heterobilayer of PtSSe over PtSe<sub>2</sub>, stacked AbC CaB, with atomic planes S, Pt, Se from the bottom up in the upper layer, stacking order: bottom → top, anions: uppercase, in-plane lattices: strained to match by r²SCAN+rVV10 (remark: not checked against measurements) -> energy relative to AbC AbC stacking 118.07 meV per unit cell, interlayer spacing between the facing atomic planes 3.726 Å, electrostatic potential step (vacuum above minus below) 633.7 mV
a parallel bilayer of MgBr2 on HfSe2 in AbC BcA stacking, sites lettered from the bottom, anions in capitals, strained to a common lattice by optB86b-vdW (remark: not checked against measurements; sensitive to the choice of valence shells) -> energy relative to AbC AbC stacking 10.56 meV per unit cell, interlayer spacing between the facing atomic planes 3.259 Å
PtSSe monolayer (Se-Pt-S from the bottom) on HfS<sub>2</sub>, the upper layer displaced by 1/6 of the long diagonal of the cell relative to AbC CaB stacking, site labels read bottom to top with capitals for anions, layers strained to one common lattice, AbC AbC stacking at 1/3 by r²SCAN+rVV10 (remark: not checked against measurements) -> energy relative to AbC AbC stacking 48.73 meV per unit cell, interlayer spacing between the facing atomic planes 3.452 Å, electrostatic potential step (vacuum above minus below) -666.0 mV
a bilayer of HfSSe (S-Hf-Se from the bottom) on ZrS2 in AbC CaB stacking, sites lettered from the bottom, anions in capitals, strained to a common lattice by LDA (remark: not checked against measurements) -> energy relative to AbC AbC stacking 68.06 meV per unit cell, interlayer spacing between the facing atomic planes 3.334 Å, electrostatic potential step (vacuum above minus below) 10.5 mV
parallel bilayer of CdCl2 with its upper layer shifted 5/6 of the cell's long diagonal from AbC CaB stacking, bottom-up stacking notation with anions in capitals, the AbC AbC registry lies at 1/3 by r²SCAN+rVV10 (remark: not checked against measurements) -> energy relative to AbC AbC stacking 37.50 meV per unit cell, interlayer spacing between the facing atomic planes 3.380 Å
bilayer of HfSSe (Se-Hf-S from the bottom) on HfSSe (S-Hf-Se from the bottom) midway between AbC AbC and AbC BcA stacking, bottom-up stacking notation, uppercase anions by rev-vdW-DF2 (remark: not checked against measurements; sensitive to the choice of valence shells) -> energy relative to AbC AbC stacking 29.59 meV per unit cell, interlayer spacing between the facing atomic planes 3.207 Å
bilayer of SnSSe (S-Sn-Se from the bottom) in AbC CaB stacking, bottom-up stacking notation, uppercase anions by LDA (remark: not checked against measurements) -> energy relative to AbC AbC stacking 92.63 meV per unit cell, interlayer spacing between the facing atomic planes 3.648 Å, electrostatic potential step (vacuum above minus below) 584.7 mV
AbC BcA-stacked parallel bilayer of CdI<sub>2</sub>-structured ZnBr<sub>2</sub> on ZrSe<sub>2</sub>, stacking order: bottom → top, anions: uppercase, in-plane lattices: strained to match by rev-vdW-DF2 (remark: not checked against measurements; sensitive to the choice of valence shells) -> energy relative to AbC AbC stacking 13.59 meV per unit cell, interlayer spacing between the facing atomic planes 3.214 Å
SnSSe (Se-Sn-S from the bottom) on SnS<sub>2</sub> bilayer midway between AbC AbC and AbC BcA stacking, stacking order: bottom → top, anions: uppercase, in-plane lattices: strained to match by optB86b-vdW (remark: not checked against measurements; sensitive to the choice of valence shells) -> energy relative to AbC AbC stacking 25.82 meV per unit cell, interlayer spacing between the facing atomic planes 3.159 Å